Computed values

Task: estimate the DFT (r2SCAN) result for rhombohedral Ga2In5As2Sb5 in R3m, #160.
Answer: cell length a 4.461 angstrom and cell parameter along the c axis 76.68 angstrom

Q: What does DFT (PBEsol) give for a (100) film of Pd7In (about 8 Å thick)?
A: The cell length a is 3.917 angstrom, the lattice constant b is 15.71 angstrom, the average nearest-neighbour interatomic distance is 2.724 angstrom and the vertical height h between the lowest and highest atoms is 6.043 angstrom.

Q: What does DFT (r2SCAN) give for Ta substituting for Nb in NbCo7 in Fm-3m (1 in 4)?
A: The cell length a is 7.168 angstrom, the average nearest-neighbor distance at the 12-coordinate dopant site is 2.534 angstrom and the change in cell volume per atom is -0.058 %.

Q: What does DFT (r2SCAN) give for antimony replacing tellurium (SbTe) in orthorhombic ordered CdSe0.75Te0.25 in Amm2, #38 (1 in 4)?
A: The cell length a is 4.353 angstrom, the lattice constant b is 8.845 angstrom, the cell parameter along the c axis is 12.60 angstrom, the average nearest-neighbor distance at the 4-coordinate dopant site is 2.753 angstrom and the change in cell volume per atom is -0.189 %.

Q: What does DFT (r2SCAN) give for zirconium replacing scandium (ZrSc) in tetragonal AlCuSc2 in P4/mmm, #123 (6.25% Zr)?
A: The cell length a is 3.237 angstrom, the cell parameter along the c axis is 6.953 angstrom and the change in cell volume per atom is -0.169 %.

Q: What does DFT (r2SCAN) give for hexagonal In3PdRh2Y3 in P-62m, #189?
A: The cell length a is 7.531 angstrom, the cell parameter along the c axis is 3.914 angstrom, the ρ_calc is 7.977 g cm⁻³, the average nearest-neighbour interatomic distance is 2.856 angstrom and the shortest nearest-neighbor distance is 2.757 angstrom.

Q: What does DFT (r2SCAN) give for Sr substituting for Mn in CsMnCl3 in Pm-3m (1 in 8)?
A: The cell length a is 5.173 angstrom, the average nearest-neighbor distance at the 6-coordinate dopant site is 2.775 angstrom and the change in cell volume per atom is 4.595 %.

Task: estimate the DFT (r2SCAN) result for orthorhombic Sc3S4 in Cmmm, #65.
Answer: cell length a 7.407 angstrom, lattice constant b 10.26 angstrom and cell parameter along the c axis 3.686 angstrom

Task: estimate the DFT (r2SCAN) result for hafnium replacing niobium (HfNb) in tetragonal Nb4N5 in I4/m, #87 (1 in 16).
Answer: cell length a 6.906 angstrom, cell parameter along the c axis 4.278 angstrom, average nearest-neighbor distance at the 6-coordinate dopant site 2.173 angstrom and change in cell volume per atom 0.731 %

Q: What does DFT (r2SCAN) give for bismuth replacing arsenic (BiAs) in monoclinic ordered RhAs0.5Sb0.5 in P2_1/c, #14 (25% Bi)?
A: The cell length a is 7.585 angstrom, the lattice constant b is 6.395 angstrom, the cell parameter along the c axis is 5.883 angstrom, the average nearest-neighbor distance at the 6-coordinate dopant site is 2.737 angstrom and the change in cell volume per atom is 4.020 %.

Q: What does DFT (r2SCAN) give for lanthanum replacing strontium (LaSr) in trigonal RhSrNaF6 in P312, #149 (16.7% La)?
A: The cell length a is 5.507 angstrom, the cell parameter along the c axis is 5.177 angstrom, the average nearest-neighbor distance at the 6-coordinate dopant site is 2.353 angstrom and the change in cell volume per atom is 0.253 %.

Task: estimate the DFT (r2SCAN) result for germanium replacing boron (GeB) in monoclinic CsBC4N4 in C2/c, #15 (1 in 4).
Answer: cell length a 10.48 angstrom, lattice constant b 15.32 angstrom, cell parameter along the c axis 7.359 angstrom, average nearest-neighbor distance at the 4-coordinate dopant site 1.907 angstrom and change in cell volume per atom 2.764 %

Q: What does DFT (r2SCAN) give for calcium replacing magnesium (CaMg) in rhombohedral Y3MgO in R-3m, #166 (1 in 7)?
A: The cell length a is 6.878 angstrom, the cell parameter along the c axis is 8.418 angstrom, the average nearest-neighbor distance at the 12-coordinate dopant site is 3.490 angstrom and the change in cell volume per atom is 1.712 %.

Task: estimate the DFT (r2SCAN) result for ScTiPt in P-62m.
Answer: cell length a 6.593 angstrom, cell parameter along the c axis 4.432 angstrom, ρ_calc 8.597 g cm⁻³, average nearest-neighbour interatomic distance 2.630 angstrom and mean separation ⟨d⟩ between scandium and its 15 closest neighbors 3.176 angstrom

Task: estimate the DFT (PBEsol) result for Ni substituting for Cu in CuAs3O8 in C2/m (1 in 4).
Answer: cell length a 8.082 angstrom, lattice constant b 5.427 angstrom, cell parameter along the c axis 6.531 angstrom, average nearest-neighbor distance at the 2-coordinate dopant site 1.946 angstrom and change in cell volume per atom -8.952 %

Task: estimate the DFT (PBEsol) result for erbium replacing yttrium (ErY) in monoclinic Y2C3N6 in C2/m, #12 (25% Er).
Answer: cell length a 14.11 angstrom, lattice constant b 3.741 angstrom, cell parameter along the c axis 5.211 angstrom, average nearest-neighbor distance at the 7-coordinate dopant site 2.402 angstrom and change in cell volume per atom -0.297 %

Task: estimate the DFT (PBEsol) result for monoclinic Hg2Ge2P3As in C2, #5.
Answer: cell length a 12.44 angstrom, lattice constant b 5.753 angstrom, cell parameter along the c axis 5.786 angstrom, ρ_calc 6.445 g cm⁻³, average nearest-neighbour interatomic distance 2.406 angstrom and conventional unit cell angle β 117.3 °

Q: What does r2SCAN+rVV10 give for Bi substituting for Se (next to 3 Mo) in WMo3S4Se4 in Pmm2 (1 in 8)?
A: The cell length a is 3.237 angstrom, the lattice constant b is 13.11 angstrom, the cell parameter along the c axis is 5.613 angstrom, the average nearest-neighbor distance at the 3-coordinate dopant site is 2.867 angstrom and the change in cell volume per atom is 2.371 %.

Task: estimate the hybrid DFT (HSE06) result for scandium replacing lanthanum (ScLa) in Zr2La2O7 pyrochlore (1 in 8).
Answer: cell length a 10.74 angstrom and change in cell volume per atom -1.111 %

Task: estimate the DFT (r2SCAN) result for indium replacing cobalt (InCo) in hexagonal Co3Si in P6_3/mmc, #194 (1 in 18).
Answer: cell length a 4.974 angstrom, cell parameter along the c axis 3.969 angstrom, average nearest-neighbor distance at the 12-coordinate dopant site 2.562 angstrom and change in cell volume per atom 4.442 %

Task: estimate the DFT (r2SCAN) result for tetragonal AuMoV2 in P4/nmm, #129.
Answer: cell length a 3.097 angstrom, cell parameter along the c axis 12.40 angstrom, ρ_calc 11.02 g cm⁻³, average nearest-neighbour interatomic distance 2.640 angstrom and shortest nearest-neighbor distance 2.607 angstrom

Q: What does DFT (r2SCAN) give for cubic Cu16FeBe15 in Fm-3m, #225?
A: The cell length a is 10.77 angstrom.

Task: estimate the r2SCAN+D3(BJ) result for germanium replacing bismuth (GeBi) in rhombohedral Bi2Sr3Se6 in R-3m, #166 (1 in 6).
Answer: cell length a 4.279 angstrom, cell parameter along the c axis 61.40 angstrom, average nearest-neighbor distance at the 6-coordinate dopant site 2.951 angstrom and change in cell volume per atom -0.779 %

Task: estimate the r2SCAN+rVV10 result for chlorine replacing tellurium (ClTe) (site 2 of 4) in trigonal GeBi4Te7 in P-3m1, #164 (1 in 21).
Answer: cell length a 4.394 angstrom, cell parameter along the c axis 23.87 angstrom, average nearest-neighbor distance at the 3-coordinate dopant site 3.000 angstrom and change in cell volume per atom -0.106 %